compound & system & functional & remark & result \\
\hline
interstitial oxygen in amorphous indium gallium zinc oxide (In:Ga:Zn = 1:1:2) & charge -2, as an oxide ion, with O bonded to Ga at 1.88 Å, Zn at 1.90 Å, Zn at 1.92 Å & r2SCAN & a learned potential made the glass & wavenumber of the highest harmonic normal mode of the defect in a frozen host 671 cm⁻¹; AIM charge q(O) of that atom -1.28 e \\
F_O defect in melt-quenched amorphous InGaZnO$_4$ (quench rate: 270 K/ps) & q = +1, fluoride, d(F–Ga) = 1.92 Å, d(F–In) = 2.29 Å, 2.57 Å & r2SCAN & a learned potential made the glass & wavenumber of the highest harmonic normal mode of the defect in a frozen host 399 cm⁻¹; AIM charge q(F) of that atom -0.80 e \\
incorporated water (one molecule, as H2O or two hydroxyls) in amorphous In-Ga-Zn-O with [In]:[Ga]:[Zn] = 3:2:1 & charge 0, as two hydroxyls, with O bonded to In at 2.11 Å, In at 2.14 Å, and O bonded to Zn at 1.99 Å, In at 2.06 Å & r2SCAN & a learned potential made the glass & wavenumber of the highest harmonic normal mode of the defect in a frozen host 3486 cm⁻¹; mean QTAIM charge of those O atoms -1.29 e \\
a-In-Ga-O (In:Ga = 1:1) containing an O_i defect & charge -2, as an oxide ion, with O bonded to Ga at 1.84 Å, Ga at 1.88 Å, In at 2.23 Å & r2SCAN & a learned potential made the glass & wavenumber of the highest harmonic normal mode of the defect in a frozen host 657 cm⁻¹; AIM charge q(O) of that atom -1.31 e \\
a-Ga-Zn-O (Ga:Zn = 1:1) containing an F_i defect & total charge -1, fluoride configuration, F bonded 1.87 Å from one Zn and 2.02 Å from another & r2SCAN & a learned potential made the glass & wavenumber of the highest harmonic normal mode of the defect in a frozen host 482 cm⁻¹; AIM charge q(F) of that atom -0.78 e \\
a-In-Zn-O (In:Zn = 1:1) containing an O_i defect & charge -2, as an oxide ion, with O bonded to Zn at 1.98 Å, In at 2.02 Å, In at 2.19 Å & r2SCAN & a learned potential made the glass & wavenumber of the highest harmonic normal mode of the defect in a frozen host 632 cm⁻¹; AIM charge q(O) of that atom -1.27 e \\
interstitial F in amorphous In-Ga-Zn oxide (In:Ga:Zn = 1:4:1) & charge -1, as a fluoride ion, with F bonded to Ga at 1.95 Å, In at 2.33 Å, In at 2.38 Å & r2SCAN & a learned potential made the glass & wavenumber of the highest harmonic normal mode of the defect in a frozen host 412 cm⁻¹; AIM charge q(F) of that atom -0.81 e \\
N on O's site in amorphous In-Ga-Zn oxide (In:Ga:Zn = 1:2:1) & charge -1, as a nitride ion, with N bonded to Ga at 1.89 Å, Ga at 1.89 Å, Zn at 1.96 Å, In at 2.10 Å & r2SCAN & a learned potential made the glass & wavenumber of the highest harmonic normal mode of the defect in a frozen host 685 cm⁻¹; AIM charge q(N) of that atom -1.61 e \\
N_O defect in a-In-Ga-Zn-O with a cation ratio of In:Ga:Zn = 4:1:1 & charge q = -1, nitride species, bond distances in Å: N-Ga 2.00, N-In 2.14, N-In 2.14, N-In 2.18 & r2SCAN & a learned potential made the glass & wavenumber of the highest harmonic normal mode of the defect in a frozen host 644 cm⁻¹; AIM charge q(N) of that atom -1.56 e \\
F on O's site in amorphous In-Ga-Zn oxide (In:Ga:Zn = 2:1:1) & charge -1, as a fluoride ion, with two electrons trapped near it, with F bonded to In at 2.24 Å, Zn at 2.25 Å, In at 2.26 Å, In at 2.40 Å & r2SCAN & a learned potential made the glass & wavenumber of the highest harmonic normal mode of the defect in a frozen host 340 cm⁻¹; AIM charge q(F) of that atom -0.81 e \\
N-for-O substitution in amorphous In-Ga oxide with 2 In to every 1 Ga & charge -1, as a nitride ion, with N bonded to In at 2.12 Å, In at 2.13 Å, In at 2.14 Å, In at 2.21 Å & r2SCAN & a learned potential made the glass & wavenumber of the highest harmonic normal mode of the defect in a frozen host 635 cm⁻¹; AIM charge q(N) of that atom -1.54 e \\
a-In-Ga-O (In:Ga = 3:1) containing an F_i defect & q = -1, fluoride, d(F–In) = 2.09 Å, 2.34 Å, 2.37 Å & r2SCAN & a learned potential made the glass & wavenumber of the highest harmonic normal mode of the defect in a frozen host 411 cm⁻¹; AIM charge q(F) of that atom -0.79 e \\
interstitial fluorine in amorphous indium gallium zinc oxide (In:Ga:Zn = 2:2:1) & charge -1, as a fluoride ion, with F bonded to Ga at 2.15 Å, Ga at 2.25 Å, In at 2.27 Å & r2SCAN & a learned potential made the glass & wavenumber of the highest harmonic normal mode of the defect in a frozen host 328 cm⁻¹; AIM charge q(F) of that atom -0.81 e \\
F_i in amorphous In$_2$O$_3$ & charge -1, as a fluoride ion, with F bonded to In at 2.23 Å, In at 2.40 Å, In at 2.41 Å, In at 2.58 Å & r2SCAN & a learned potential made the glass & wavenumber of the highest harmonic normal mode of the defect in a frozen host 307 cm⁻¹; AIM charge q(F) of that atom -0.82 e \\
interstitial O in amorphous In-Zn oxide (In:Zn = 1:2) & charge -2, as an oxide ion, with O bonded to Zn at 2.00 Å, Zn at 2.00 Å, Zn at 2.07 Å, Zn at 2.08 Å & r2SCAN & a learned potential made the glass & wavenumber of the highest harmonic normal mode of the defect in a frozen host 510 cm⁻¹; AIM charge q(O) of that atom -1.25 e \\
N_O defect in a-In-Ga-Zn-O with a cation ratio of In:Ga:Zn = 10:1:1 & charge -1, as a nitride ion, with N bonded to In at 2.08 Å, In at 2.14 Å, In at 2.18 Å, In at 2.26 Å & r2SCAN & a learned potential made the glass & wavenumber of the highest harmonic normal mode of the defect in a frozen host 624 cm⁻¹; AIM charge q(N) of that atom -1.46 e \\
a-Ga-Zn-O (Ga:Zn = 5:1) containing an O_i defect & charge -2, as an oxide ion, with O bonded to Ga at 1.85 Å, Ga at 1.89 Å, Ga at 1.94 Å & r2SCAN & a learned potential made the glass & wavenumber of the highest harmonic normal mode of the defect in a frozen host 699 cm⁻¹; AIM charge q(O) of that atom -1.34 e \\
one added water molecule (whole or as two hydroxyls) in amorphous In-Zn oxide (In:Zn = 1:3) & charge 0, as two hydroxyls, with O bonded to Zn at 2.00 Å, Zn at 2.02 Å, Zn at 2.04 Å, and O bonded to In at 2.16 Å, Zn at 2.21 Å, Zn at 2.26 Å & r2SCAN & a learned potential made the glass & wavenumber of the highest harmonic normal mode of the defect in a frozen host 3703 cm⁻¹; mean QTAIM charge of those O atoms -1.27 e \\
interstitial F in amorphous In-Ga-Zn oxide (In:Ga:Zn = 3:1:1) & charge -1, as a fluoride ion, with F bonded to In at 2.20 Å, In at 2.23 Å, Zn at 2.25 Å & r2SCAN & a learned potential made the glass & wavenumber of the highest harmonic normal mode of the defect in a frozen host 356 cm⁻¹; AIM charge q(F) of that atom -0.81 e \\
F-for-O substitution in amorphous Ga-Zn oxide with 2 Ga to every 1 Zn & charge -1, as a fluoride ion, with two electrons trapped near it, with F bonded to Ga at 1.95 Å, Ga at 2.03 Å & r2SCAN & a learned potential made the glass & wavenumber of the highest harmonic normal mode of the defect in a frozen host 358 cm⁻¹; AIM charge q(F) of that atom -0.80 e \\
F_O defect in a-In-Ga-Zn-O with a cation ratio of In:Ga:Zn = 2:3:1 & q = +1, fluoride, d(F–Ga) = 2.01 Å, d(F–In) = 2.23 Å, 2.47 Å & r2SCAN & a learned potential made the glass & wavenumber of the highest harmonic normal mode of the defect in a frozen host 333 cm⁻¹; AIM charge q(F) of that atom -0.80 e \\
N-for-O substitution in amorphous In-Ga oxide with 1 In to every 5 Ga & charge -1, as a nitride ion, with N bonded to Ga at 1.92 Å, Ga at 1.98 Å, Ga at 1.99 Å, In at 2.16 Å & r2SCAN & a learned potential made the glass & wavenumber of the highest harmonic normal mode of the defect in a frozen host 684 cm⁻¹; AIM charge q(N) of that atom -1.60 e \\
F-for-O substitution in amorphous In-Ga oxide with 1 In to every 2 Ga & charge -1, as a fluoride ion, with two electrons trapped near it, with F bonded to Ga at 1.86 Å, In at 2.55 Å & r2SCAN & a learned potential made the glass & wavenumber of the highest harmonic normal mode of the defect in a frozen host 441 cm⁻¹; AIM charge q(F) of that atom -0.82 e \\
interstitial oxygen in amorphous indium gallium zinc oxide (In:Ga:Zn = 5:1:3) & charge -2, as an oxide ion, with O bonded to Zn at 2.09 Å, Ga at 2.10 Å, In at 2.12 Å, In at 2.20 Å & r2SCAN & a learned potential made the glass & wavenumber of the highest harmonic normal mode of the defect in a frozen host 554 cm⁻¹; AIM charge q(O) of that atom -1.31 e \\